Computed values

AlAu in P-6m2 | GGA-PBEsol | average DOS within approximately ±0.4 eV of the Fermi level: 0.274 states/eV per atom
C7Sn in P-43m | HSE (remark: doubtful: it includes the strain energy of another functional's geometry) | ΔEf: 1.40 eV atom⁻¹
Cu2Ni3Sn2 in Cm | GGA-PBEsol | average DOS within approximately ±0.2 eV of the Fermi level: 0.642 states/eV per atom
AlIn2GaPAs3 in Cm | r²SCAN | volume per atom: 24.9 Å3/atom
K2TcF6 in P-3, Ba substituting for K, 1 in 6 | vdW-DF-cx (remark: doubtful: it includes the strain energy of another functional's geometry) | substitution energy E_sub: -2.82 eV
In5P3Sb2 in C2, neutral P-on-Sb antisite, supercell size: 40 atoms, reference: pure elements | GGA-PBEsol | ΔEf: -0.19 eV
AgPdPt2Sc4 in R-3m, neutral Sc-on-Pt antisite, 32-atom host supercell | vdW-DF3-opt2 | average DOS within approximately ±0.4 eV of the Fermi level: 0.864 states/eV per atom
NbSe4W in Pmma | HSE06+D3(BJ) | average DOS within approximately ±0.4 eV of the Fermi level: 0.331 states/eV per atom
Pb8Se3Te5 in P2/m, neutral missing Te atom (site 1 of 3), supercell size: 32 atoms, reference: pure elements | rev-vdW-DF2 (remark: doubtful) | ΔEf: 2.26 eV
alpha-cristobalite SiO2 in P41212, Ir substituting for Si, 1 in 8 | GGA-PBEsol | substitution energy E_sub: 9.06 eV
H4CuBO4Cl in P4/n, neutral Cl-on-Cu antisite, 44-atom cell | r2SCAN+D3(BJ) | highest spin magnetic moment among all atomic sites: 0.751 μ_B
NiAlS2 in I-42d, (110) surface, 5.5 Å film | MACE-MPA-0 (machine-learned potential) | E_surf: 0.39 J/m²